{"compound": "Pb1 Se1 Sn1 Te1", "space_group": "Pmn2₁, orthorhombic", "method": "rVV10", "density [g/cm³]": 6.803, "mean distance to the nearest neighbour [Å]": 2.961, "lattice constant a [Å]": 4.488, "lattice constant b [Å]": 12.35, "lattice constant c [Å]": 4.691, "mean distance from the Pb site to its 3 nearest neighbours [Å]": 3.131}